gas-phase ion-pair formation e⁻ + BMe2(tBu) → BMe(tBu)⁺ + CH3⁻ + e⁻ by PBE0-D3(BJ)//ωB97X-D3(BJ) (remark: not checked against measurements) => thermochemical onset at 0 K 10.15 eV
the gas-phase dissociative electron attachment e⁻ + Sc(OAc)3 → Sc(OAc)2 + OAc⁻ by ωB97M-V//ωB97X-D3(BJ) (remark: not checked against measurements) => thermochemical onset at 0 K 2.56 eV
gas-phase ion-pair formation e⁻ + Fe(CO)4(PMe3) → Fe(CO)4⁻ + PMe3⁺ + e⁻ by r2SCAN-D4//ωB97X-D3(BJ) (remark: not checked against measurements; the double hybrid and the other functionals disagree) => thermochemical onset at 0 K 7.29 eV
gas-phase dissociative ionization e⁻ + Hf(OMe)4(PMe3) → Hf(OMe)4 + PMe3⁺ + 2 e⁻ by r2SCAN-D4//ωB97X-D3(BJ) (remark: not checked against measurements) => thermochemical onset at 0 K 8.03 eV
gas-phase dissociative ionization e⁻ + HfBr(NMe2)3 → HfBr(NMe2)2 + NMe2⁺ (rearranged) + 2 e⁻ by B2GP-PLYP-D3(BJ)//ωB97X-D3(BJ) (remark: not checked against measurements) => thermochemical onset at 0 K 10.07 eV
gas-phase dissociative electron attachment e⁻ + As(OH)(OiPr)2 → As(OH)(OiPr)⁻ + OiPr by r2SCAN-D4//ωB97X-D3(BJ) (remark: not checked against measurements) => thermochemical onset at 0 K 2.45 eV
gas-phase ion-pair formation e⁻ + PhPO3H2 → C6H6O3P⁺ (SMILES [O]P(=O)(O)c1ccccc1) + H⁻ + e⁻, parent molecule: phenylphosphonic acid by CCSD(T)//ωB97X-D3(BJ) (remark: not checked against measurements; a ground state's spin is unsure) => thermochemical onset at 0 K 13.70 eV
gas-phase dissociative electron attachment e⁻ + VH(OEt)3 → VH(OEt)2 + OEt⁻ by ωB97M-V//ωB97X-D3(BJ) (remark: not checked against measurements) => thermochemical onset at 0 K 1.65 eV
the gas-phase ion-pair formation e⁻ + LaEt2(OH) → LaEt2⁺ + OH⁻ + e⁻ by CCSD(T)//ωB97X-D3(BJ) (remark: not checked against measurements) => thermochemical onset at 0 K 8.26 eV
the gas-phase dissociative electron attachment e⁻ + Nb(O)HEt2 → Nb(O)HEt⁻ (rearranged) + C2H5 by PBE0-D3(BJ)//ωB97X-D3(BJ) (remark: not checked against measurements) => thermochemical onset at 0 K 1.75 eV
gas-phase dissociative electron attachment e⁻ + Hf(OMe)4(PMe3) → Hf(OMe)3(PMe3)⁻ (as loosely held pieces) + OCH3 by B2GP-PLYP-D3(BJ)//ωB97X-D3(BJ) (remark: not checked against measurements) => thermochemical onset at 0 K 5.11 eV
gas-phase dissociative ionization e⁻ + SnMe2(NMe2) → SnMe2⁺ + NMe2 + 2 e⁻ by CCSD(T)//ωB97X-D3(BJ) (remark: not checked against measurements) => thermochemical onset at 0 K 9.39 eV